DFT results

antifluorite K₂ReCl₆
functional: SCAN
remark: not the ground state
net spin moment: 0.33 Bohr magnetons per atom

intermetallic TaMnCoAl (space group No. 216), +0.8% (110) biaxial strain
functional: GGA-PBEsol
atomic volume: 12.8 Å³/atom